Computed values

Calculations on BaMnO2 in P21/c with r²SCAN+U yield a density of 5.46 g/cm³ and an energy above competing phases of 23 meV/atom.
Experiment gives BiCuS2 (Pnma) a density of 6.38 g/cm³ (emplectite, 298 K). Calculations on BiCuS2 in Pnma with r²SCAN+D3 yield a density of 6.50 g/cm³ and an energy above competing phases of 0 meV/atom.
With GGA-PBE, we obtain for orthorhombic B2 C2 Ta3 in Immm, no. 71 a density of 13.55 g/cm³, an energy above competing phases of 528 meV/atom, a cohesive energy of 7.63 eV/atom and a states at Fermi level of 0.40 per eV per atom.
Calculations on triclinic Mn7 O10 V2 in P-1, no. 2 with PBE+U yield a density of 4.89 g/cm³.
Calculations on Ta3IrB6 in Pmmn with GGA-PBE yield a density of 13.48 g/cm³, a cohesive energy of 7.53 eV/atom and a states at Fermi level of 0.25 per eV per atom.
Calculations on rhombohedral Mn2 O8 Sr3 in R-3m, no. 166 with r²SCAN+U yield a density of 4.66 g/cm³ and an energy above competing phases of 30 meV/atom.
With r²SCAN+rVV10, we obtain for orthorhombic ordered ThBr₀.₅Cl₃.₅ in Imm2, no. 44 a density of 3.68 g/cm³, an energy above competing phases of 264 meV/atom and a cohesive energy of 4.59 eV/atom.
With r²SCAN+rVV10, we obtain for orthorhombic N1 O1 P1 in Fmm2, no. 42 a density of 2.19 g/cm³ and a cohesive energy of 5.02 eV/atom.
With r²SCAN, we obtain for rhombohedral Ga1 Ir1 Li2 in R-3m, no. 166 a density of 8.58 g/cm³, a cohesive energy of 3.66 eV/atom and a states at Fermi level of 0.25 per eV per atom.
Calculations on orthorhombic Rh2 Te3 in Pbcn, no. 60 with GGA-PBE yield a density of 8.60 g/cm³, an energy above competing phases of 5 meV/atom, a cohesive energy of 4.12 eV/atom and a states at Fermi level of 0.33 per eV per atom.
With r²SCAN, we obtain for hexagonal C1 Ga1 Tc2 in P6₃/mmc, no. 194 a density of 9.19 g/cm³, an energy above competing phases of 231 meV/atom, a cohesive energy of 5.70 eV/atom and a states at Fermi level of 0.58 per eV per atom.
With r²SCAN+U, we obtain for tetragonal Co2 Fe3 K5 O10 in P4, no. 75 a density of 3.63 g/cm³ and an energy above competing phases of 60 meV/atom.